Calculated properties

r²SCAN run on CaBeH4 (space group Cmcm) finished: magnetization M = 0.0 μB per atom
r²SCAN run on Fe₅Co₄Si₃ (space group No. 164) finished: magnetization M = 1.3 μB per atom
r2SCAN+rVV10 run on CrB-type CaSi finished: magnetization M = 0.0 μB per atom
r2SCAN+U+rVV10 run on KCr₂F₆ (space group No. 119) finished: magnetization M = 0.0 μB per atom